{"formula": "ordered Si0.5Ge0.5", "sg": "P-3m1", "case": "(11-20)-oriented surface, film thickness: 4.0 Å, termination: H", "xc": "DFT (PBE)", "slab thickness between the outermost non-H nuclei [Å]": 1.969, "closest contact distance among atoms other than hydrogen [Å]": 2.352}